Task: estimate the r2SCAN result for Zn2GaBiO6 (space group R3).
Answer: density 7.610 g/cm^3, ⟨dNN⟩ 1.988 Å, a 5.242 Å, length of lattice vector c 13.90 Å and mean distance between the zinc site and the 6 closest atoms 2.141 Å

Q: What does PBEsol+SOC give for NaMg2InSe2S2 (space group Fmm2) (remark: doubtful: it includes the strain energy of another functional's geometry)?
A: The formation energy is -1.0 eV/atom.

Task: estimate the r2SCAN result for nickel lead oxide (NiPbO3) (space group R-3).
Answer: formation energy -1.1 eV/atom

Task: estimate the HSE06 result for CdTiN2 (space group R-3m).
Answer: computed bandgap 1.8 eV

Task: estimate the MS2 result for Na2Zn2PAs (space group P-6m2).
Answer: atomic volume 20 Å^3/atom

Q: What does r2SCAN give for intermetallic Mg3Ir2Ag (space group P4/mmm)?
A: The ρ0λ along c is 14.50 10⁻¹⁶ Ω m².

Q: What does r2SCAN give for MgPb3SeSTe2 (space group Pm)?
A: The formation energy is -0.7 eV/atom.

Task: estimate the rVV10 result for CuAu-type InGaP2 (uniaxial strain ∥ [001]: -0.5%).
Answer: atomic volume 24 Å^3/atom

Task: estimate the HSE06 result for cesium potassium bismuth oxide (CsK2BiO4) (space group I-42m) (at a pressure of 5 GPa).
Answer: computed lowest direct bandgap 3.513 eV

Task: estimate the PBEsol result for cesium niobium chloride (CsNbCl6) (space group R-3).
Answer: min. optical phonon freq. at Γ (imag. as negative) 43.04 cm-1, average high-frequency dielectric constant 3.597, zero-frequency electronic refractive index (directional average) 1.897 and birefringence Δn (ne − no) 0.024

Q: What does r2SCAN give for hafnium molybdenum germanide (HfMoGe4) (space group C2/m) (with the lattice vectors of NbMoGe4)?
A: The density of states N(E) averaged over approximately EF ± 0.2 eV is 0.286 states/eV per atom.

Q: What does PBEsol give for CuAlSiO4 (space group Imma)?
A: The shear modulus (VRH average) is 62.25 GPa, the aggregate Young's modulus Y (VRH) is 169.9 GPa, the νH is 0.365, the vL (polycrystal) is 7.883 km s⁻¹, the transverse sound velocity vt of the polycrystalline aggregate is 3.638 km s⁻¹ and the θD^el is 582.1 K.

Q: What does PET-OMat-S (machine-learned potential) give for magnesium beryllium zinc telluride (Mg2BeZn3Te6) (space group P3m1)?
A: The bulk modulus is 40 GPa.

Task: estimate the PET-OMat-S (machine-learned potential) result for barium palladium telluride (BaPdTe) (space group F-43m) (remark: doubtful: the cell is unstable against strain in DFT).
Answer: C11 85.21 GPa, C12 25.83 GPa and C44 -97.51 GPa

Task: estimate the LDA result for manganese sulfide (MnS) (space group I-4m2).
Answer: maximum local spin moment 4.148 Bohr magnetons
In the lab, MnS (α, Fm-3m) shows an ordered moment of 5 μB (for Mn, low temperature, neutron diffraction).

Task: estimate the PET-OMAD-S (machine-learned potential) result for Cs3TaO2S2 (space group Imm2) (at a pressure of 2 GPa).
Answer: atomic volume 29 Å^3/atom

Q: What does LDA give for BiSbO3 (space group Pna2_1) (remark: doubtful: it includes the strain energy of another functional's geometry)?
A: The formation energy is -1.6 eV/atom.

Task: estimate the r2SCAN result for magnesium cadmium zinc sulfide (MgCdZn3S5) (space group R3m).
Answer: atomic volume 21 Å^3/atom

Task: estimate the r2SCAN result for intermetallic BaMg (space group Fd-3m).
Answer: atomic volume 37 Å^3/atom

Q: What does PBEsol give for CaZn4Se4Te (space group Imm2) (+1.5% [100]/[010] shear strain)?
A: The min. optical phonon freq. at Γ (imag. as negative) is 22.73 cm-1.

Task: estimate the HSE06 result for hafnium titanium oxide (HfTiO4) (space group Pmc2_1).
Answer: atomic volume 18 Å^3/atom

Task: estimate the PBEsol result for ytterbium nickel silicide (YbNi2Si2) (space group I4/mmm) ((100)-plane biaxial strain: -0.75%).
Answer: computed bandgap 0.0 eV

Task: estimate the r2SCAN+rVV10 result for magnesium manganese mercury sulfide (Mg3Mn2HgS6) (space group P3m1) (remark: not the ground state).
Answer: maximum local spin moment 4.421 Bohr magnetons

Q: What does r2SCAN give for V5RhZn2 (space group P-4m2) (remark: doubtful)?
A: The phonon-limited in-plane resistivity ρab at 300 K is 106.8 μΩ cm, the phonon contribution to the c-axis resistivity at 300 K is 173.4 μΩ cm, the EPC constant λ is 0.966 and the electronic MFP λe (T = 300 K) is 1.073 nm.